DFT results

With PBEsol, we obtain for Co1 Fe2 [I4/mmm] (remark: not the ground state) a net magnetization of 1.7 μB/atom. With rSCAN, we obtain for H6 Li1 Pb1 Ti1 [P4/nmm] a net magnetization of 0.1 μB/atom. Calculations on Mn4PtHg [Pmc21] with PBE yield a net magnetization of 0.0 μB/atom. Calculations on Nb1 O4 Ti1 [P2₁] with r2SCAN yield a net magnetization of 0.2 μB/atom.